{"formula": "NaLiBa6N2", "sg": "P-6m2", "case": "(0001) biaxial strain, ε = +2%", "xc": "DFT-PBEsol", "volume [Å³ per atom]": 42.0}